Computed values

* amorphous SiO₂ with 4.1 OH/nm², tetrakis(dimethylamido)hafnium adsorbed on a full inhibitor layer of benzotriazole (bound by benzotriazole + OH* → C6H4N3* + H2O; 2.1 per nm²), less one molecule per cell,, supercell area of 1.45 nm²: transition-state theory on HSE06-D3(BJ)//r2SCAN+rVV10 (remark: not checked against measurements; one patch of a glass that a learned potential made; the reference layer relaxed to a lower form; the slab has a lower form; with estimated vibrations) log10 of the molecular desorption rate constant in s⁻¹ at 150 °C 11.4
* amorphous Al₂O₃ with 7.2 OH/nm², H2 adsorbed on a full inhibitor layer of HCOOH (bound by HCOOH + OH* → CHO2* + H2O; 4.5 per nm²), supercell area of 1.11 nm²: transition-state theory on optB88-vdW//r2SCAN+rVV10 (remark: r2SCAN+rVV10 missed its lab check on layers' densities and losses; one patch of a glass that a learned potential made; the slab has a lower form) log10 of the molecular desorption rate constant in s⁻¹ at 150 °C 12.5, log10 of the molecular desorption rate constant in s⁻¹ at 250 °C 12.6, log10 of the molecular desorption rate constant in s⁻¹ at 350 °C 12.7, log10 of the molecular desorption rate constant in s⁻¹ at 450 °C 12.7
* a-Si₃N₄ slab terminated by NH₂ (4.3 nm⁻²) and NH (4.3 nm⁻²), trichloro(cyclopentadienyl)hafnium adsorbed on a full inhibitor layer of acetic acid (bound by AcOH + NH2* → C2H3O2* + NH3; 4.3 per nm²), supercell area of 1.16 nm²: transition-state theory on rev-vdW-DF2//r2SCAN+rVV10 (remark: not checked against measurements; one patch of a glass that a learned potential made; the slab has a lower form; with estimated vibrations) log10 of the molecular desorption rate constant in s⁻¹ at 150 °C 12.5
* bare tungsten(110), tetrakis(dimethylamido)zirconium adsorbed on a full inhibitor layer of acetic acid (bound by AcOH → C2H3O2* + ½ H2; 7.4 per nm²), supercell area of 1.48 nm²: transition-state theory on optB88-vdW//r2SCAN+rVV10 (remark: not checked against measurements; with estimated vibrations) log10 of the molecular desorption rate constant in s⁻¹ at 150 °C 11.0, log10 of the molecular desorption rate constant in s⁻¹ at 250 °C 12.5